Computed values

According to GGA-PBEsol, interstitial O solute at the Σ33 (-2 -13 5)/(-3 -3 2) asymmetric grain boundary of bcc Mo, θ = 33.6° (site ranked 66 of 90 from the most stable by a learned potential, 0.72 solute atoms per nm²) (remark: not checked against measurements) has a solute energy relative to that at its most favourable site in bulk Mo (negative values indicate a segregation tendency) of -0.57 eV.
At the RPBE//rev-vdW-DF2 level, the reaction Ir(MeCp)(cod)(g) + 9/4 CH3OH(g) → Ir(s) + 7 C2H4(g) + 9/4 CO(g) (cod: 1,5-cyclooctadiene) (remark: this method missed its lab check, putting depositions too far uphill) shows a reaction energy without zero-point or thermal corrections of 3.35 eV, a Gibbs free energy of reaction at 200 °C and 1 bar partial pressure of each gas of -2.19 eV, a Gibbs free energy of reaction at 300 °C and 1 bar partial pressure of each gas of -3.22 eV and a Gibbs free energy of reaction at 400 °C and 1 bar partial pressure of each gas of -4.23 eV.
According to HSE06 (partly with r²SCAN force constants) + T-matrix and Boltzmann transport, the Al_Ga defect in ZnInGaO₄ (space group R3m) (ordered model, neutral, 1e20 defects/cm³, averaged over directions) (remark: the same calculation in r2SCAN missed its lab check; the real, disordered material conducts heat much less well) has a κL (300 K, boundary MFP 20 nm) of 5.64 W/(m·K), a κL (300 K, boundary MFP 100 nm) of 10.3 W/(m·K) and a κL (300 K, boundary MFP 1000 nm) of 17.6 W/(m·K).
At the ωB97X-D3(BJ) level, gaseous FNO⁺ (doublet, in loosely held pieces, cation of: nitrosyl fluoride) shows a N–O distance of 1.057 angstrom, a N–F distance of 2.597 angstrom and a θ_F-N-O of 108 deg.